{"compound": "NbRu2Al", "space_group": "P4/mmm", "system": "(110) surface, 8.7 Å film", "method": "LDA", "work function [eV]": 4.82}
{"compound": "hexagonal vanadium nitride (VN)", "space_group": "P63mc", "system": "(11-20) face, thickness t = 8.9 Å", "experiment": "VN (Fm-3m): work function = 2.75 eV (thermionic emission)", "method": "BLYP", "work function [eV]": 3.53}
{"compound": "GaAlO3", "space_group": "R3m", "system": "sheet, 3 layers", "method": "MS2", "remark": "doubtful", "work function [eV]": 8.52}
{"compound": "monoclinic tantalum palladium selenide (Ta2PdSe6)", "space_group": "C2/m", "system": "2D sheet, layer count 1", "method": "r2SCAN+rVV10", "work function [eV]": 5.16}